[transition-state theory on optB88-vdW//r²SCAN+rVV10] hydroxylated monoclinic ZrO2 (-111) surface with a bridging OH density of 4.5 nm⁻², reaction MoCl5 → MoCl4* + Cl* at a full inhibitor layer of ethanol (bound by EtOH + OH* → C2H5O* + H2O; 4.5 per nm²), cell footprint 1.33 nm², gas pressure set to 10 Pa (remark: not checked against measurements; from a constrained structure, not a true saddle; in the adsorbed product the ligand only bridges to the surface; no saddle was found; the product can fall back, so it assumes a further step that takes 1 s; with estimated vibrations): log10(r_net / s⁻¹) per site at 250 °C, competing reactions neglected = -4.5, log10(r_net / s⁻¹) per site at 400 °C, competing reactions neglected = -6.6, log10(r_net / s⁻¹) per site at 550 °C, competing reactions neglected = -7.9
[transition-state theory on r²SCAN+rVV10] 2×1-reconstructed Si(100) with both atoms of each dimer terminated by one H apiece, reaction MoO2(acac)2 → MoO2(acac)* + acac* (opening one of the surface's Si-Si bonds; MoO2(acac)2 = bis(acetylacetonato)dioxomolybdenum), cell footprint 2.36 nm², gas pressure set to 10 Pa (remark: this method missed its lab check on sticking probabilities; a higher saddle may lie on the way; an unconfirmed saddle; other bonds change too; the product can fall back, so it assumes a further step that takes 1 s; with estimated vibrations): log10(r_net / s⁻¹) per site at 150 °C, competing reactions neglected = -14.7, log10(r_net / s⁻¹) per site at 250 °C, competing reactions neglected = -13.1, log10(r_net / s⁻¹) per site at 350 °C, competing reactions neglected = -13.4, log10(r_net / s⁻¹) per site at 450 °C, competing reactions neglected = -13.6
[r²SCAN+rVV10] clean Ru(0001) surface, H2O adsorbed on a full inhibitor layer of isopropanol (bound by iPrOH → C3H7O* + ½ H2; 3.8 per nm²), 1.57 nm² supercell (remark: this method missed its lab check on layers' densities and losses; includes a rearrangement of the surface): energy change on adsorption of the intact molecule (negative if bound) = -0.61 eV
[transition-state theory on r²SCAN+rVV10] amorphous MoO3 with 4.1 OH per nm² (a model of molybdenum's native oxide), reaction [C5H4N]H* + Ru(EtCp)2 → [C5H4N]Ru(EtCp)* + EtCpH (Ru(EtCp)2 = bis(ethylcyclopentadienyl)ruthenium) at a full inhibitor layer of pyridine (bound by pyridine → C5H4N* + H*; 2.0 per nm²), 1.46 nm² cell, gas at 10 Pa (remark: not checked against measurements; a structure isn't fully relaxed; from a constrained structure, not a true saddle; its electronic state is in doubt; one patch of a glass that a learned potential made; the separated products may be too high; with estimated vibrations): log10(r_net / s⁻¹) per site at 150 °C, competing reactions neglected = -25.9, log10(r_net / s⁻¹) per site at 250 °C, competing reactions neglected = -21.0, log10(r_net / s⁻¹) per site at 350 °C, competing reactions neglected = -17.7